Calculations on the protonolysis reaction Al(NH₂)₂Cl(g) + NH₃(g) → Al(NH₂)₃(g) + HCl(g) with collision-limit rate theory on CCSD(T)//ωB97X-D3(BJ) (remark: the same calculation in ωB97M-V missed its lab check on rates; no saddle was found, and the real rate may be far lower) yield a log10 of an upper limit on the rate constant (cm³ molecule⁻¹ s⁻¹) at 100 °C in the high-pressure limit of -20.6, a log10 of an upper limit on the rate constant (cm³ molecule⁻¹ s⁻¹) at 200 °C in the high-pressure limit of -18.2, a log10 of an upper limit on the rate constant (cm³ molecule⁻¹ s⁻¹) at 300 °C in the high-pressure limit of -16.6 and a log10 of an upper limit on the rate constant (cm³ molecule⁻¹ s⁻¹) at 400 °C in the high-pressure limit of -15.5.
With collision-limit rate theory on PW6B95-D3(BJ)//ωB97X-D3(BJ), we obtain for the exchange reaction TiH₃Br(g) + BH₃(g) → TiH₄(g) + BH₂Br(g) (remark: not checked against measurements; no saddle was found, and the real rate may be far lower; the pair may be trapped as a complex) a log10 of an upper limit on the rate constant (cm³ molecule⁻¹ s⁻¹) at 100 °C in the high-pressure limit of -26.7, a log10 of an upper limit on the rate constant (cm³ molecule⁻¹ s⁻¹) at 200 °C in the high-pressure limit of -23.0, a log10 of an upper limit on the rate constant (cm³ molecule⁻¹ s⁻¹) at 300 °C in the high-pressure limit of -20.6 and a log10 of an upper limit on the rate constant (cm³ molecule⁻¹ s⁻¹) at 400 °C in the high-pressure limit of -18.9.
Calculations on the exchange reaction YCl₃(g) + Al(C₂H₅)₃(g) → Y(C₂H₅)Cl₂(g) + Al(C₂H₅)₂Cl(g) with collision-limit rate theory on PBE0-D3(BJ)//ωB97X-D3(BJ) (remark: not checked against measurements; no saddle was found, and the real rate may be far lower; the pair may be trapped as a complex) yield a log10 of an upper limit on the rate constant (cm³ molecule⁻¹ s⁻¹) at 100 °C in the high-pressure limit of -15.5, a log10 of an upper limit on the rate constant (cm³ molecule⁻¹ s⁻¹) at 200 °C in the high-pressure limit of -14.0, a log10 of an upper limit on the rate constant (cm³ molecule⁻¹ s⁻¹) at 300 °C in the high-pressure limit of -13.0 and a log10 of an upper limit on the rate constant (cm³ molecule⁻¹ s⁻¹) at 400 °C in the high-pressure limit of -12.3.
With collision-limit rate theory on r2SCAN-D4//ωB97X-D3(BJ), we obtain for the protonolysis reaction Ga(NH₂)F₂(g) + NH₃(g) → Ga(NH₂)₂F(g) + HF(g) (remark: the same calculation in ωB97M-V missed its lab check on rates; no saddle was found, and the real rate may be far lower; the pair may be trapped as a complex) a log10 of an upper limit on the rate constant (cm³ molecule⁻¹ s⁻¹) at 100 °C in the high-pressure limit of -15.5, a log10 of an upper limit on the rate constant (cm³ molecule⁻¹ s⁻¹) at 200 °C in the high-pressure limit of -14.0, a log10 of an upper limit on the rate constant (cm³ molecule⁻¹ s⁻¹) at 300 °C in the high-pressure limit of -13.1 and a log10 of an upper limit on the rate constant (cm³ molecule⁻¹ s⁻¹) at 400 °C in the high-pressure limit of -12.3.
Calculations on the protonolysis reaction WH₃Br₂(g) + H₂(g) → WH₄Br(g) + HBr(g) with collision-limit rate theory on PBE0-D3(BJ)//ωB97X-D3(BJ) (remark: the same calculation in ωB97M-V missed its lab check on rates; no saddle was found, and the real rate may be far lower; strong spin-orbit coupling is left out) yield a log10 of an upper limit on the rate constant (cm³ molecule⁻¹ s⁻¹) at 100 °C in the high-pressure limit of -28.5, a log10 of an upper limit on the rate constant (cm³ molecule⁻¹ s⁻¹) at 200 °C in the high-pressure limit of -24.1, a log10 of an upper limit on the rate constant (cm³ molecule⁻¹ s⁻¹) at 300 °C in the high-pressure limit of -21.2 and a log10 of an upper limit on the rate constant (cm³ molecule⁻¹ s⁻¹) at 400 °C in the high-pressure limit of -19.2.
With collision-limit rate theory on ωB97M-V//ωB97X-D3(BJ), we obtain for the gas-phase ligand exchange HfH3I + SiH4 → HfH4 + SiH3I (remark: not checked against measurements; no saddle was found, and the real rate may be far lower) a log10 of an upper limit on the rate constant (cm³ molecule⁻¹ s⁻¹) at 100 °C in the high-pressure limit of -27.2, a log10 of an upper limit on the rate constant (cm³ molecule⁻¹ s⁻¹) at 200 °C in the high-pressure limit of -23.4, a log10 of an upper limit on the rate constant (cm³ molecule⁻¹ s⁻¹) at 300 °C in the high-pressure limit of -21.0 and a log10 of an upper limit on the rate constant (cm³ molecule⁻¹ s⁻¹) at 400 °C in the high-pressure limit of -19.2.
With collision-limit rate theory on ωB97M-V//ωB97X-D3(BJ), we obtain for the exchange reaction TiH₂I₂(g) + BH₃(g) → TiH₃I(g) + BH₂I(g) (remark: not checked against measurements; no saddle was found, and the real rate may be far lower; the pair may be trapped as a complex) a log10 of an upper limit on the rate constant (cm³ molecule⁻¹ s⁻¹) at 100 °C in the high-pressure limit of -25.0, a log10 of an upper limit on the rate constant (cm³ molecule⁻¹ s⁻¹) at 200 °C in the high-pressure limit of -21.5, a log10 of an upper limit on the rate constant (cm³ molecule⁻¹ s⁻¹) at 300 °C in the high-pressure limit of -19.2 and a log10 of an upper limit on the rate constant (cm³ molecule⁻¹ s⁻¹) at 400 °C in the high-pressure limit of -17.6.
With collision-limit rate theory on r2SCAN-D4//ωB97X-D3(BJ), we obtain for the gas-phase protolysis Co(acac)2 + (CH3)3CNH2 → Co((CH3)3CNH)(acac) + Hacac (Hacac: acetylacetone (enol), acac: acetylacetonate) (remark: the same calculation in ωB97M-V missed its lab check on rates; no saddle was found, and the real rate may be far lower) a log10 of an upper limit on the rate constant (cm³ molecule⁻¹ s⁻¹) at 100 °C in the high-pressure limit of -27.3, a log10 of an upper limit on the rate constant (cm³ molecule⁻¹ s⁻¹) at 200 °C in the high-pressure limit of -23.3, a log10 of an upper limit on the rate constant (cm³ molecule⁻¹ s⁻¹) at 300 °C in the high-pressure limit of -20.6 and a log10 of an upper limit on the rate constant (cm³ molecule⁻¹ s⁻¹) at 400 °C in the high-pressure limit of -18.8.